First-principles data

hybrid DFT (HSE06) run on tetragonal Pt1 Rh4 (space group I4/m, no. 87) finished: theoretical band-gap energy = 0.0 eV